Simulation summary

compound, symmetry, functional, "absorption cross section per particle volume (C_abs/V) for a small sphere immersed in water, 400 to 700 nm [μm²/μm³]", "absorption cross section per particle volume (C_abs/V) for a small sphere immersed in water, 700 to 1350 nm [μm²/μm³]"
Y₈PTe₄S₃, "R3̄m, #166", r²SCAN+rVV10, 24, 10
Sc₃YCa₃Te₈, "R3̄m, #166", r²SCAN+rVV10, 8.4, 4.2
Sr6Mg5In, Cmmm, DFT (r2SCAN), 34, 8.9
Sn₂Zn₂Au₃, "C2/m, #12", DFT (r2SCAN), 13, 2.4